DFT results

r2SCAN+rVV10 predicts that C25H24AgN8O3P (#1) has an avg. Bader vol. (Ag) of 22.6 Å³, an avg. Bader vol. (C) of 11.0 Å³, an avg. Bader vol. (P) of 11.6 Å³, an avg. Bader vol. (O) of 16.1 Å³, an avg. Bader vol. (N) of 13.6 Å³ and an avg. Bader vol. (H) of 6.2 Å³. r²SCAN predicts that Ag4Au2Sn (C2/m) has an avg. Bader vol. (Ag) of 17.5 Å³, an avg. Bader vol. (Au) of 21.1 Å³ and an avg. Bader vol. (Sn) of 18.6 Å³. r²SCAN gives RuIr5B4 (#12) an avg. Bader vol. (Ru) of 12.8 Å³, an avg. Bader vol. (Ir) of 15.7 Å³ and an avg. Bader vol. (B) of 6.1 Å³. r²SCAN gives Ti3FeIr2Ga2Al (#38) an avg. Bader vol. (Ti) of 9.8 Å³, an avg. Bader vol. (Fe) of 17.3 Å³, an avg. Bader vol. (Ir) of 23.8 Å³, an avg. Bader vol. (Ga) of 15.0 Å³ and an avg. Bader vol. (Al) of 8.0 Å³. r2SCAN+U gives Bi2NiPdO6 (P21/c) an avg. Bader vol. (Bi) of 16.7 Å³, an avg. Bader vol. (Ni) of 8.8 Å³, an avg. Bader vol. (Pd) of 10.8 Å³ and an avg. Bader vol. (O) of 11.6 Å³. r²SCAN predicts that SrAg2GaAl (#129) has an avg. Bader vol. (Sr) of 19.6 Å³, an avg. Bader vol. (Ag) of 27.4 Å³, an avg. Bader vol. (Ga) of 20.8 Å³ and an avg. Bader vol. (Al) of 14.9 Å³. r²SCAN predicts that LaPt4Si (#63) has an avg. Bader vol. (La) of 18.4 Å³, an avg. Bader vol. (Pt) of 19.8 Å³ and an avg. Bader vol. (Si) of 8.4 Å³. r²SCAN gives Ti2Pd8P (#71) an avg. Bader vol. (Ti) of 9.7 Å³, an avg. Bader vol. (Pd) of 16.7 Å³ and an avg. Bader vol. (P) of 12.1 Å³. r²SCAN predicts that ZrVAg (#129) has an avg. Bader vol. (Zr) of 17.7 Å³, an avg. Bader vol. (V) of 16.0 Å³ and an avg. Bader vol. (Ag) of 20.6 Å³. r²SCAN predicts that Y3Au2In4 (#12) has an avg. Bader vol. (Y) of 17.1 Å³, an avg. Bader vol. (Au) of 30.3 Å³ and an avg. Bader vol. (In) of 26.1 Å³. r2SCAN+rVV10 gives Al2BiP (#122) an avg. Bader vol. (Al) of 8.8 Å³, an avg. Bader vol. (Bi) of 46.7 Å³ and an avg. Bader vol. (P) of 37.1 Å³. r²SCAN predicts that Zr3NiRhAuAl3 (#174) has an avg. Bader vol. (Zr) of 14.2 Å³, an avg. Bader vol. (Ni) of 24.9 Å³, an avg. Bader vol. (Rh) of 25.7 Å³, an avg. Bader vol. (Au) of 28.9 Å³ and an avg. Bader vol. (Al) of 10.9 Å³. r²SCAN gives LaMg10Zn2 (#69) an avg. Bader vol. (La) of 29.1 Å³, an avg. Bader vol. (Mg) of 13.9 Å³ and an avg. Bader vol. (Zn) of 40.5 Å³. r²SCAN gives KLi4Ag3F12 (#204) an avg. Bader vol. (K) of 16.0 Å³, an avg. Bader vol. (Li) of 2.9 Å³, an avg. Bader vol. (Ag) of 14.3 Å³ and an avg. Bader vol. (F) of 12.8 Å³. r²SCAN gives CsHS2O7 (#2) an avg. Bader vol. (Cs) of 36.8 Å³, an avg. Bader vol. (H) of 1.3 Å³, an avg. Bader vol. (S) of 3.9 Å³ and an avg. Bader vol. (O) of 17.4 Å³. r2SCAN+rVV10 gives Hg2C2S3I4 (#14) an avg. Bader vol. (Hg) of 26.0 Å³, an avg. Bader vol. (C) of 10.6 Å³, an avg. Bader vol. (S) of 24.9 Å³ and an avg. Bader vol. (I) of 44.0 Å³.